Computed values

SnF4 (001) surface, ligand transfer F* + Ga(CH3)3 → CH3* + GaF(CH3)2, which hands CH3 to a top Sn atom (originally bonded to 6 F), 1.65 nm² supercell by RPBE//r²SCAN+rVV10 (remark: r2SCAN+rVV10 missed its lab check on barriers; its electronic state is in doubt) -> forward activation barrier starting from the adsorbed reactant 0.73 eV
gallium mononitride, Ni at an interstitial site, charge-neutral by DFT-PBEsol (remark: rough, as an atom is too loosely held to be harmonic) -> on-site spring constant k_min of nickel in the most compliant direction 7.2 eV/Å², intermediate principal on-site spring constant k_mid of nickel 18.4 eV/Å², largest eigenvalue of the on-site force-constant matrix of Ni 21.6 eV/Å²
aluminium nitride, pair made of H at an interstitial site and a substitutional Ti impurity at the Al site, charge -1, spin 1/2, about Cs symmetry, nucleus: N with 3 Al at 1.85 to 1.87 Å and 1 Ti at 2.09 Å, 2.09 Å from the atom with the most spin by hybrid DFT (HSE06) -> p-orbital spin population in the atom's PAW sphere 0.001 electrons
an O vacancy near the interface of amorphous ZrO2 on amorphous Al2O3, 2.0 Å into the amorphous ZrO2 from interface 1, at a site bonded to 3 Zr by HISS (remark: one site in one model; a metastable level in HSE06; the glass itself may hold the carrier; the defect moves or rebonds away from this site; a nearby site is lower; a lower state of another sort isn't counted; not converged with the cell's size; a lower structure may be missing; the same calculation in HSE06 missed its lab check) -> (+2/+1) charge transition level above the a-ZrO2 VBM 5.08 eV
Pd2Si (P-62m), Li on Si's site, the lowest of the inequivalent sites by DFT (r2SCAN) (remark: not checked against measurements) -> heat of solution of lithium (references: bulk Li and bulk Si) 0.64 eV
Al3Ni (Pnma, No. 62), rearranged defect that replaces one Al with N by PBEsol + defect scattering theory (remark: not checked against measurements) -> isotropic average of the dilute-limit defect resistivity per at.% 51.2 μΩ cm per at.%
gaseous V(OMe)2, name: dimethoxovanadium by G0W0@ωB97X-D3(BJ)//ωB97X-D3(BJ) (remark: not checked against measurements) -> ionisation energy of occupied level 1, counted from the highest, degenerate levels grouped 7.4 eV, ionisation energy of occupied level 2, counted from the highest, degenerate levels grouped 8.0 eV, ionisation energy of occupied level 3, counted from the highest, degenerate levels grouped 10.3 eV, ionisation energy of occupied level 4, counted from the highest, degenerate levels grouped 10.9 eV, ionisation energy of occupied level 5, counted from the highest, degenerate levels grouped 14.6 eV, ionisation energy of occupied level 6, counted from the highest, degenerate levels grouped 15.3 eV
the gas-phase protolysis Ru(OH)F4 + H2O → Ru(OH)2F3 + HF by ωB97M-V//ωB97X-D3(BJ) (remark: this method missed its lab check on activation energies; the saddle lies below the separated products) -> H(TS) − H(separated reactants) at 298 K on the quartet path -53.7 kJ/mol